Simulation summary

Within PBEsol ΔSCF on r2SCAN+rVV10 geometries, an N atom (in C4H12HfN2; bonded to 2 C and Hf, and to Hf of the surface) of the adsorbed product of the step O-H* + O-Hf(NMe2)3* → (O)2Hf(NMe2)2* + HNMe2 (earlier: Hf(NMe2)4 binds at O-H and loses NMe2 as HNMe2) on amorphous HfO2 surface at a coverage of 6.7 OH per nm² (adsorption density 0.84 nm⁻²) (remark: its lab check passed, but had no case like this; one small patch, and a learned potential made the glass; the product may have lower forms) is found to have a BE(N 1s) relative to E_vac of the surface prior to adsorption (single-line experimental calibration) of 402.39 eV.
A surface N atom (bonded to 2 Si, and to C of the adsorbate; 0.3 Å below the adsorbate-free surface's top heavy atom) beside intact adsorbed Ru(EtCp)2 on bare β-Si3N4(0001) (coverage 0.67 per nm²) was studied in r2SCAN ΔSCF on r2SCAN+rVV10 geometries (remark: its lab check passed, but had no case like this; the surface is metastable, as it has a lower form; partly dissociated, with a bond stretched by over 18%), where its BE(N 1s) relative to E_vac of the surface prior to adsorption (single-line experimental calibration) equals 402.85 eV, its N 1s CLS relative to the substrate component equals 0.21 eV, its initial-state contribution to the N 1s core-level shift relative to the substrate peak equals 0.18 eV and its N 1s final-state shift vs. the substrate line equals 0.03 eV.
Within HSE06 ΔSCF on r2SCAN+rVV10 geometries, an N atom (in C5H16NSi, which has no bond to the surface; bonded to H, 2 C and Si; donating an H bond to O) of reacted SiMe3(NMe2) (turned into C5H16NSi (with H from the slab, with no bond to the surface)) on hydroxylated α-quartz SiO2(10-10) with 7.6 vicinal silanol groups per nm² (adsorption density 0.76 nm⁻²) (remark: its lab check passed, but had no case like this; other products may be lower) is found to have a BE(N 1s) relative to E_vac of the surface prior to adsorption (single-line experimental calibration) of 406.36 eV.
Within HSE06 ΔSCF on r2SCAN+rVV10 geometries, an N atom (bonded to 2 C and Hf, and to Al of the surface; one of 3 alike) of intact adsorbed Hf(NEtMe)4 on clean (10-10) surface of AlN (adsorption density 0.59 nm⁻²) (remark: its lab check passed, but had no case like this; partly dissociated, with a bond stretched by over 18%; at best metastable, as a reacted form is lower) is found to have a BE(N 1s) relative to E_vac of the surface prior to adsorption (single-line experimental calibration) of 403.35 eV and a N 1s CLS relative to the substrate component of 2.23 eV.